CaNi2SiAs [I4mm] was studied in TASK, where its density of states within about 0.4 eV of the Fermi level equals 0.566 states/eV per atom.

Within HSE06, Y2GeMoO8 [I-4] is found to have a calculated widest gap near the Fermi level of 3.886 eV and a calculated gap between filled and empty levels of 3.886 eV.

A bismuth-for-silicon substitution in HP3-SiS2 (1/16 substitution) was studied in mBEEF, where its net spin moment of the cell equals 0.997 μB and its largest spin moment on one atom equals 0.141 μB.

Within N12, Ge substituting for As (next to 1 Al and 3 Ga) in Ga5AlN3As3 [P31m] (1 in 9) is found to have a density of states within about 0.4 eV of the Fermi level of 0.142 states/eV per atom.

A neutral Nb-on-Ti antisite (site 3 of 3) in Zr2Ti3NbN6 [P3m1] (48-atom cell) was studied in r2SCAN (remark: doubtful: the cells may differ in a second way, such as a distortion that only some of them made, so their differences needn't come from the stated change), where its largest shift of a host atom equals 0.126 Å.

Within HSE06, a neutral aluminum-on-calcium antisite defect in CaScPt2Al intermetallic [I-4m2] (25-atom supercell) is found to have a density of states within about 0.4 eV of the Fermi level of 0.405 states/eV per atom.

Within HSE06, a (110) film of TiRuRhZn intermetallic (ca. 8 Å thick) is found to have a work function of 4.41 eV.

Within vdW-DF-cx, CuSbSF2 [Cmcm] (remark: doubtful: it relaxed to a cell whose proportions differ from the given one's by over 8%) is found to have a hole mass (harmonic mean over directions) of 2.977 m_e.